Computed values

1. Br₃ClGe₄O₄Zn₂ (P1): HSE06 (remark: doubtful: it includes the strain energy of another functional's geometry) mixing energy relative to Ge₂ZnO₂Cl₂ and Ge₂ZnO₂Br₂ in the C2/m structure 0.645 meV per atom
2. BrClGe₂O₂Zn (P-1): GAM (remark: doubtful: it includes the strain energy of another functional's geometry) mixing energy relative to Ge₂ZnO₂Cl₂ and Ge₂ZnO₂Br₂ in the C2/m structure 0.561 meV per atom